First-principles data

PbCaTe2 (space group P4/mmm), +2.4% biaxial strain in the (001) plane by PBE → orientationally averaged effective hole mass (harmonic average) 0.180 mₑ, strain energy Es 11.16 meV/atom, half-trace of the in-plane stress tensor (compression negative) 2.061 GPa
germanium monoselenide (GeSe), sheet by LDA → orientationally averaged effective hole mass (harmonic average) 0.120 mₑ, average in-plane Young's modulus of the sheet 48.92 N/m
Ga3PAs2 (space group Cc) by LDA → orientationally averaged effective hole mass (harmonic average) 0.121 mₑ
Zn4CdS5 (space group P3m1) by PBE → orientationally averaged effective hole mass (harmonic average) 0.642 mₑ
HfZrGeSiO8 (space group I-4), +0.75% uniaxial strain along [100] by PBE (remark: doubtful) → orientationally averaged effective hole mass (harmonic average) 1.488 mₑ
arsenopyrite (iron sulfarsenide), -3% biaxial strain in the (100) plane by LDA (remark: doubtful) → orientationally averaged effective hole mass (harmonic average) 1.241 mₑ, strain energy Es 38.89 meV/atom
TiHf3S8 (space group P2/m) by WC → orientationally averaged effective hole mass (harmonic average) 0.566 mₑ
Al2GaInN4 (space group P-42m) by PBE+D3(BJ) → orientationally averaged effective hole mass (harmonic average) 0.490 mₑ